Calculated properties

tetragonal-phase (P4mm) PbTiO3 (001) capacitor with a SrO-ended SrRuO3(001) lower electrode and a Pt(001) upper electrode, shorted, 17 cation layers ending in TiO2, cubic perovskite SrRuO3 and fcc Pt coherently strained to the film, ideal abrupt interfaces, single-domain, P ↓, layers numbered downward from the top by r²SCAN+rVV10 (remark: not checked against measurements) → layer-resolved out-of-plane cation–anion polar shift (cation layer 13) 0.26 Å, layer-resolved out-of-plane cation–anion polar shift (cation layer 14) 0.33 Å, layer-resolved out-of-plane cation–anion polar shift (cation layer 15) 0.25 Å, layer-resolved out-of-plane cation–anion polar shift (cation layer 16) 0.30 Å, layer-resolved out-of-plane cation–anion polar shift (cation layer 17) 0.19 Å
HfS2 (P-3m1) with N replacing 5.56% of the S atoms, i.e. 1.7×10²¹ N atoms per cm³, bulk layered compound, periodic impurities in the neutral charge state, lattice vectors from r2SCAN+rVV10 before doping, SOC off by HSE06 on r²SCAN+rVV10 geometries (remark: this method missed its lab check) → optical effective mass of the undoped host at the same hole concentration in the rigid-band approximation 0.817 m_e, unscreened plasmon energy of the undoped host at matched hole density in the rigid-band approximation (RBA) 1.67 eV
aqueous cleavage of the Si-As bond of SiH2(OH)-AsH2 (a cluster model of arsenic-doped silicon) by HF2⁻ with NH4⁺, reactants plus 3 explicit H2O, preformed etchant complex conc. 1 M, associative mechanism by ωB97M-V/C-PCM//B3LYP-D4 (remark: this method missed its lab check; the change with temperature is unreliable) → decadic logarithm of the Eyring–Polanyi rate per bond in s⁻¹ at 80 °C with the pre-formed etchant complex at 1 mol dm⁻³ 4.1
m-ZrO2, W_{Zr} center, charge 0, spin 1, about C1 symmetry, nucleus: O with 1 W at 2.15 Å and 3 Zr at 2.16 to 2.27 Å, 2.15 Å from the atom with the most spin by PBEsol on HSE06 geometries → isotropic ¹⁷O hyperfine constant A_iso 1.36 MHz, ¹⁷O anisotropic HFCC A_aniso (A∥ = A_iso + 2A_aniso) 2.03 MHz, ¹⁷O CQ -1.93 MHz, spin density integrated over the atom's Voronoi cell 0.066 electrons
amorphous In-Ga-Zn oxide (In:Ga:Zn = 4:1:1), In atom (bonded to 5 O at 2.07 to 2.54 Å), defect-free, quenched sample 6 by r2SCAN (remark: such values missed their lab check, which had only other elements; a learned potential made the glass) → QCC C_Q for In-115 -173 MHz, asymmetry parameter η of the electric field gradient tensor 0.85
rutile TiO2 in P42/mnm, #136, Tc_{Ti} center, charge +1, spin 1, about C2 symmetry, nucleus: Ti with 6 O at 1.88 to 2.03 Å, 3.01 Å from the atom with the most spin, mean of 2 alike by r²SCAN on HSE06 geometries → spin density integrated over the atom's Voronoi cell 0.012 electrons
ferroelectric LiTaO3 in R3c, #161, Rh_{Li} center by r2SCAN → QTAIM charge of the Rh atom with the defect in the +5 charge state 1.95 e, QTAIM charge of the Rh atom with the defect in the +4 charge state 1.83 e, QTAIM charge of the Rh atom with the defect in the +3 charge state 1.64 e, QTAIM charge of the Rh atom with the defect in the +2 charge state 1.36 e, QTAIM charge of the Rh atom with the defect in the 0 charge state 0.75 e, QTAIM charge of the Rh atom with the defect in the -2 charge state 0.02 e
amorphous phase of In-Ga-Zn-O with 2:1:2 cation stoichiometry, O atom (bonded to 3 In and 1 Zn at 2.09 to 2.34 Å), defect-free quenched configuration #5 by r2SCAN (remark: such values missed their lab check; a learned potential made the glass) → ¹⁷O quadrupolar coupling constant C_Q 2.59 MHz, asymmetry parameter η of the electric field gradient tensor 0.79
beta-Si3N4, nearest-neighbor H_{i}–V_{Si} pair, spin-polarized, total moment 1 μB at charge state -2 and 0 μB at charge state -3 by DD-r²SCAN (remark: one charge is never the lowest (negative U); such barriers missed their lab check, and real ones can be far lower) → classical electron trapping barrier from configuration-coordinate potential energy curves, defect charge -2 before capture 2.37 eV, Marcus barrier for valence-band hole capture by the -3 charge state 1.12 eV
Mo(CO)6 adsorbed on a bare GaAs(110) slab, 0.74 intact molecules per nm² by ωB97M-V//r²SCAN+rVV10 (remark: the same calculation in r2SCAN+rVV10 missed its lab check) → adsorption energy, defined as E(adsorbate/surface) − E(surface) − E(free adsorbate) -0.66 eV
gaseous SnOF2, name: difluorooxotin by G0W0@ωB97X-D3(BJ)//ωB97X-D3(BJ) (remark: not checked against measurements) → ionization energy of occupied level 8, counted from the highest, degenerate levels grouped 36.8 eV
cubic Y2O3 in Ia-3, Si on Y's site, on the Y site with 6 O neighbours at a mean 2.28 Å, net spin 1 μB at charge +2 and 0 μB at charge +1 by HISS (remark: such values missed their lab check) → emission FWHM at 0 K for electron capture in charge state +2 0.57 eV
α-cristobalite SiO2(101) slab bearing 4.9 single silanols (≡Si-OH) per square nanometer of surface, band of the Si-O stretch of OH bonded to Si (the higher in wavenumber of 2 such; one mode per cell) at the reacting site after the step O-H* + HfCp(NMe2)3 → O-Hf(C5H5)(NMe2)2* + HNMe2, lateral cell size 1.6 nm² by r²SCAN+rVV10 (remark: such values missed their lab check in r2SCAN+rVV10; the product may have lower forms) → harmonic frequency ω 976 cm-1, ω_harm (D in place of H) 966 cm-1
amorphous phase of In-Ga-Zn-O with 1:3:2 cation stoichiometry, O atom (bonded to 2 Ga and 1 Zn; 2.76 Å from the defect) (the higher in shift of 2 such) at an O vacancy (charge 0; the missing O was bonded to 1 In and 2 Ga; nearest metals Ga at 1.6 Å, Ga at 1.8 Å, In at 2.5 Å, Ga at 3.0 Å and Zn at 3.2 Å) by r2SCAN (remark: not checked against measurements; a learned potential made the glass; with the core hole its sign may differ) → initial-state ΔBE(O 1s) vs. the O mean in the defect-free film 0.36 eV, initial-state ΔBE(O 1s) vs. the same atom without the defect 0.21 eV
clean surface of amorphous HfO2, etch step *HfBr3 + HBr(g) → *HfBr3-Br + H (on 1 O), where Br is shared with Hf and Hf (HBr splitting its H-Br bond; once the site has reacted with 3 HBr), lateral cell area of 1.19 nm² by rev-vdW-DF2//r²SCAN+rVV10 (remark: not checked against measurements; one patch of a glass that a learned potential made) → adsorption energy before reaction (negative if bound) -0.24 eV
pristine (10-10) face of GaN, ordered monolayer of the phosphonic acid C6H7O3P (R-PO(OH)2 → RPO3H* + H*, R = phenyl, H* on a surface anion) by optB88-vdW on rev-vdW-DF2 geometries (remark: not checked against measurements; a small difference, which magnifies errors; at one density or more, protons moved, so the layer isn't quite the equation's product) → differential reaction energy per molecule from 2.43 to 3.04 molecules/nm² (negative = favorable) -6.2 eV, differential reaction energy per molecule from 3.04 to 4.06 molecules/nm² (negative = favorable) -2.4 eV
amorphous Y2Si2O7, one Ar atom, at one cell's lowest site, centred 2.48 Å from the nearest atom of the undisturbed glass, closest contact Ar to O 2.78 Å by PBE0-D3(BJ) on r²SCAN+rVV10 geometries (remark: not checked against measurements; a learned potential made the glass) → energy of solution from the gas phase (negative if energetically favourable) 0.52 eV
the reaction Rh(acac)(cod)* + O* → Rh(CH3C(O)CHC(CH2)O)(cod)* + OH* on Rh(111) precovered with 7.6 O per nm², 1.57 nm² cell, acac: acetylacetonate, cod: 1,5-cyclooctadiene by RPBE//rev-vdW-DF2 (remark: the layer rearranges into a higher form than its reference, and a lower one may exist; the layer has a lower arrangement that the search missed; the search may have missed a lower arrangement of the layer) → activation barrier with respect to the separately adsorbed reactants 1.81 eV
Zn-doped Si3Ge (P-4m2, 6.25% of Ge sites substituted, 7.5×10²⁰ cm⁻³), periodically doped ordered alloy, neutral impurities, r2SCAN cell parameters from before doping, excluding SOC by r2SCAN (remark: not checked against measurements; the band is ill-defined at some k-points; the Fermi level is uncertain) → hole Fermi energy measured down from the top of the valence band 0.414 eV, conduction band minimum relative to the Fermi level 0.816 eV
gas-phase abstraction from GeH4 by atomic oxygen to form GeH3 and OH by transition-state theory with Eckart tunneling on PBE0-D3(BJ)//ωB97X-D3(BJ) → log₁₀[k∞(100 °C)/(cm³ molec⁻¹ s⁻¹)] -9.4, log₁₀[k∞(200 °C)/(cm³ molec⁻¹ s⁻¹)] -9.5, log₁₀[k∞(300 °C)/(cm³ molec⁻¹ s⁻¹)] -9.6, log₁₀[k∞(400 °C)/(cm³ molec⁻¹ s⁻¹)] -9.7
Ga vacancy with added H near the interface of pseudomorphic Al$_{0.25}$Ga$_{0.75}$N on GaN(0001), 4.2 Å into the Al0.25Ga0.75N from interface 1, the Ga face, (0001), of GaN against Al0.25Ga0.75N by HSE06 (remark: one site in one model; the defect moves or rebonds away from this site; this method missed its lab check) → 14N isotropic hyperfine interaction at the main spin-bearing atom, charge state +3 39.8 MHz
Si(111) with CH3 chemisorbed on all top-layer Si atoms, one per atom, surface C atom (bonded to 3 H, and to N of the adsorbate; 2.3 Å above the adsorbate-free surface's top heavy atom) beside reacted N2O (turned into CH3N2O (with CH3 from the slab, on Si)), at a coverage of 0.87/nm² by r²SCAN ΔSCF on r²SCAN+rVV10 geometries (remark: other products may be lower) → C 1s core-level binding energy (CLBE, from the surface's pre-adsorption vacuum level, aligned to one measured peak) 290.27 eV
4H-SiC, substitutional vanadium on the silicon site neighboring antisite silicon on the carbon sublattice, 4H polytype, charge +2, spin 1/2, on the hexagonal site of C and the hexagonal site of Si, about Cs symmetry, nucleus: C with 4 Si at 1.89 to 1.95 Å and 1 V at 2.14 Å, 2.14 Å from the atom with the most spin, mean of 2 alike by r²SCAN on HSE06 geometries (remark: in a test radical the isotropic part was over 25% off the all-electron value) → ¹³C Fermi contact term a -1.31 MHz, dipolar ¹³C hyperfine coupling constant T (A∥ = a_iso + 2T) 3.13 MHz
orthorhombic TiSi2 in Cmcm, #63, N_{i} center, most favorable position, N surrounded by 3 Si and 2 Ti atoms by r2SCAN (remark: rough, from a coarse k-mesh) → relaxation volume 9.4 Å3